{"formula": "slab model of the monoclinic HfO2 (-111) surface (P21/c, free-standing, 6 cation layers)", "case": "bare slab, 1 Ba_Hf + 1 V_O per 44 Å² cell, Ba in the middle layers", "xc": "PBEsol on r²SCAN+rVV10 geometries", "remark": "not checked against measurements", "solution energy (taking up rock-salt BaO and giving off monoclinic HfO2) [eV per Ba]": 1.946, "magnitude of the change in the vacuum-level step ΔE_vac due to doping [eV]": 0.32}